Calculated properties

| compound | case | functional | remark | ΔE_diss(0 K) [eV] |
|---|---|---|---|---|
| gas-phase dissociation Mo(acac)3 → Mo(acac)2 + acac | acac: acetylacetonato | r²SCAN-D4//ωB97X-D3(BJ) | not checked against measurements | 4.12 |
| gas-phase dissociation WCl5(NEt2) → WCl4(NEt2) + Cl | - | r²SCAN-D4//ωB97X-D3(BJ) | not checked against measurements | 2.51 |
| gas-phase dissociation NbCl5(PMe3) → NbCl5 + PMe3 | - | r²SCAN-D4//ωB97X-D3(BJ) | not checked against measurements | 1.27 |
| gas-phase dissociation TeMe(NiPr2) → TeMe + NiPr2 | - | B2GP-PLYP-D3(BJ)//ωB97X-D3(BJ) | not checked against measurements | 1.72 |
| gas-phase dissociation ScH(tBu)2 → ScH(tBu) + tBu | - | PBE0-D3(BJ)//ωB97X-D3(BJ) | not checked against measurements | 2.48 |
| gas-phase dissociation VH(NHMe)3 → V(NHMe)3 + H | - | CCSD(T)//ωB97X-D3(BJ) | not checked against measurements; some of this molecule's thresholds have a large triples correction | 2.59 |
| gas-phase dissociation W(CO)5(NMe3) → W(CO)5 + NMe3 | - | PBE0-D3(BJ)//ωB97X-D3(BJ) | not checked against measurements | 1.53 |
| the gas-phase dissociation FeI(CO)3 → FeI(CO)2 + CO | - | CCSD(T)//ωB97X-D3(BJ) | not checked against measurements; some of this molecule's thresholds have a large triples correction; a ground state's spin is unsure | 1.11 |
| gas-phase dissociation TaCl4(hfac) → TaCl3(hfac) + Cl | hfac: hexafluoroacetylacetonato | PBE0-D3(BJ)//ωB97X-D3(BJ) | not checked against measurements | 3.18 |
| gas-phase dissociation VCl3(NHMe) → VCl2(NHMe) + Cl | - | CCSD(T)//ωB97X-D3(BJ) | not checked against measurements; some of this molecule's thresholds have a large triples correction | 3.61 |
| gas-phase dissociation TeH(NHtBu) → Te(NHtBu) + H | - | ωB97M-V//ωB97X-D3(BJ) | not checked against measurements | 2.53 |
| bond scission in a free Cr(CO)4(OH2) molecule to form Cr(CO)4 and H2O | - | r²SCAN-D4//ωB97X-D3(BJ) | not checked against measurements | 1.10 |
| the gas-phase dissociation In(NH2)(NHtBu)2 → In(NH2)(NHtBu) + NHtBu | - | r²SCAN-D4//ωB97X-D3(BJ) | not checked against measurements | 2.49 |
| gas-phase dissociation TeH(OtBu) → TeH + OtBu | - | ωB97M-V//ωB97X-D3(BJ) | not checked against measurements | 2.03 |
| gas-phase ZrCl4(C2H4) fragmenting into ZrCl3(C2H4) and atomic chlorine | - | CCSD(T)//ωB97X-D3(BJ) | not checked against measurements | 4.07 |
| gas-phase dissociation AsMe2(tBu) → AsMe(tBu) + CH3 | - | ωB97M-V//ωB97X-D3(BJ) | not checked against measurements | 2.76 |
| gas-phase dissociation GaH2(hmds) → GaH(hmds) + H | hmds: bis(trimethylsilyl)amido | r²SCAN-D4//ωB97X-D3(BJ) | not checked against measurements | 3.25 |
| gas-phase dissociation P(NH2)(OtBu)2 → P(NH2)(OtBu) + OtBu | - | ωB97M-V//ωB97X-D3(BJ) | not checked against measurements | 3.92 |
| gas-phase dissociation WCp(NO) → W(NO) + Cp | - | CCSD(T)//ωB97X-D3(BJ) | not checked against measurements; some of this molecule's thresholds have a large triples correction; a ground state's spin is unsure | 4.33 |
| gas-phase dissociation Si(OMe)3(dmae) → Si(OMe)2(dmae) + OCH3 | dmae: 2-dimethylaminoethoxo | PBE0-D3(BJ)//ωB97X-D3(BJ) | not checked against measurements | 4.82 |